DFT results

Formula & Symmetry & System & Theory & Result & experiment \\
\hline
TaNi3 & Pmmn & spin-orbit: if heavy & Eliashberg theory (on r2SCAN's linear response, with PBEsol's spin-orbit correction) & superconducting temperature by isotropic Eliashberg theory in r2SCAN, with any correction for spin-orbit coupling 0.0 K; superconducting temperature by anisotropic Eliashberg theory in r2SCAN, with any correction for spin-orbit coupling 0.0 K; electron-phonon coupling λ in r2SCAN, with any correction for spin-orbit coupling 0.24; logarithmic mean energy of the phonons that couple in r2SCAN, with any correction for spin-orbit coupling 19.2 meV; Sommerfeld coefficient γ in r2SCAN, with any correction for spin-orbit coupling 6.46 mJ/(mol K²); product of λ and the phonons' mean square energy 115 meV² & - \\
CsSmW2O8 & C2/c & - & r2SCAN+rVV10 & volume 14 Å³/atom & - \\
TaMg2N3 & C2/c, No. 15 & - & HSEsol & calculated band gap 1.5 eV & - \\
PtNiO4 & Cmmm, No. 65 & - & r2SCAN+U & formation energy -0.7 eV/atom & - \\
Sc2BiCsO6 & R-3, No. 148 & - & r²SCAN & electronic permittivity by r2SCAN 3.33 & - \\
In2Cs2O3 & Pnc2, No. 30 & - & r2SCAN+rVV10 & shear modulus 21 GPa; Young's modulus 56 GPa & - \\
SnCaN2 & R-3m, No. 166 & carriers: electrons & full matrix elements in PBEsol, on HSE06's bands & electron mobility from full matrix elements 940 cm²/(V s) & - \\
PbS & P4/ncc, No. 130 & - & optB86b-vdW & formation energy -0.6 eV/atom & PbS (Fm-3m): formation enthalpy = -100.4 kJ/mol, or -0.5203 eV/atom (298 K) \\